hydroxylated m-ZrO2(-111) slab with 4.5 bridge-bonded OH per nm² of surface, N atom (bonded to 2 C and Si, and to Zr of the surface) of intact adsorbed SiH2(NEt2)2, adsorbed at an areal density of 0.75/nm²; r2SCAN ΔSCF on r2SCAN+rVV10 geometries (remark: not checked against measurements; a bond of the surface opens); core-level N 1s binding-energy shift relative to N bonded to 2 C and Si in gaseous SiH2(NEt2)2: -0.47 eV; initial-state part of the N 1s shift (relative to N bonded to 2 C and Si in gaseous SiH2(NEt2)2): 0.95 eV; final-state (screening) part of the N 1s shift (relative to N bonded to 2 C and Si in gaseous SiH2(NEt2)2): -1.42 eV
cubic zinc selenide, Cl–N defect pair (Cl_Se–N_Se), charge 0, atom: N with 4 Zn at 1.92 to 1.99 Å, part of the defect; r2SCAN ΔSCF (remark: such values missed their lab check); N 1s core-level binding energy shift relative to substitutional N on the Se site in charge state -1: 0.43 eV; initial-state N 1s binding-energy shift with respect to the N_Se defect with charge -1: 0.41 eV; final-state relaxation contribution to the N 1s BE shift (reference: N on the Se sublattice at charge -1): 0.02 eV
amorphous HfO2 with 6.7 OH per nm², N atom (bonded to 2 C and Ta, and to Hf of the surface) of intact adsorbed Ta(NMe2)5, coverage 0.84 per nm²; r2SCAN ΔSCF on r2SCAN+rVV10 geometries (remark: not checked against measurements; one small patch, and a learned potential made the glass; a bond of the surface opens); N 1s binding energy shift with respect to N bonded to 2 C and Ta in gaseous pentakis(dimethylamido)tantalum, average of 5 such atoms: -0.29 eV; ΔEIS(N 1s) relative to N bonded to 2 C and Ta in gaseous Ta(NMe2)5, averaged over 5 such atoms: 0.53 eV; screening contribution to the N 1s binding-energy shift relative to N bonded to 2 C and Ta in pentakis(dimethylamido)tantalum vapour, averaged over 5 such atoms: -0.82 eV
wurtzite aluminum nitride, Be–H defect pair (Be_Al–H_i), charge 0, atom: N with 1 H at 1.02 Å and 3 Al at 1.89 Å, 1.0 Å from the defect; HSE06 ΔSCF on r2SCAN geometries (remark: such values missed their lab check); N 1s core-level binding energy shift from the defect-free crystal: 0.96 eV
Si3N4 on (001)-oriented Si, N atom (bonded to 3 Si at 1.75 to 1.78 Å; 2.4 Å from the defect's centre; 1.7 Å into the amorphous Si3N4 from the interface) at an N vacancy (charge +1; 1.6 Å into the amorphous Si3N4 from the interface) in a stack; r2SCAN ΔSCF on HSE06 geometries (remark: atoms' shifts narrowly missed their lab check; one small model of the interface); N 1s chemical shift from the average binding energy in the bulk-like region of the amorphous Si3N4 in the absence of the defect: 0.24 eV
coherently strained Al0.25Ga0.75N on GaN(0001), N atom (bonded to 1 Al at 1.90 Å and 3 Ga at 1.95 to 1.96 Å; 3.2 Å from the defect's centre; 1.0 Å into the Al0.25Ga0.75N from the interface at the Ga face (0001) of GaN) at an N vacancy (charge 0; spin moment 1 μB; 1.0 Å into the Al0.25Ga0.75N from the interface at the Ga face (0001) of GaN) in a stack; PBEsol ΔSCF on HSE06 geometries (remark: atoms' shifts narrowly missed their lab check; one small model of the interface; the alloy is an ordered stand-in; the mean of any spin-split line; includes this model's interface dipole); shift in the nitrogen 1s core-electron binding energy from its mean inside the pristine GaN: -0.16 eV
α-cristobalite SiO2(101) with 4.9 Q³ silanols/nm², N atom (in a molecule with no bond to the surface; bonded to 2 H and Si; accepting an H bond from O, donating an H bond to O) of intact adsorbed SiMe3(NH2), adsorbed at an areal density of 0.61/nm²; r2SCAN ΔSCF on r2SCAN+rVV10 geometries (remark: not checked against measurements); core-level N 1s binding-energy shift (relative to N bonded to 2 H and Si in gaseous SiMe3(NH2)): 0.27 eV; initial-state part of the N 1s shift (relative to N bonded to 2 H and Si in gaseous SiMe3(NH2)): 1.15 eV; final-state (screening) part of the N 1s shift (relative to N bonded to 2 H and Si in gaseous SiMe3(NH2)): -0.88 eV
clean amorphous InGaZnO4 surface, N atom (in C2H6N; bonded to 2 C, and to Ga of the surface) of reacted ZrCp(NMe2)3 (split into C9H17N2Zr (on O and Zn) and C2H6N (on Ga)), adsorbed at an areal density of 0.86/nm²; r2SCAN ΔSCF on r2SCAN+rVV10 geometries (remark: not checked against measurements; one small patch, and a learned potential made the glass; other products may be lower); shift in N 1s binding energy from N bonded to 2 C and Zr in gas-phase ZrCp(NMe2)3 (mean over 3 atoms): 1.01 eV; initial-state part of the N 1s shift (relative to N bonded to 2 C and Zr in gaseous ZrCp(NMe2)3, a mean over 3 such atoms): 1.83 eV; final-state (screening) part of the N 1s shift (relative to N bonded to 2 C and Zr in gaseous ZrCp(NMe2)3, a mean over 3 such atoms): -0.82 eV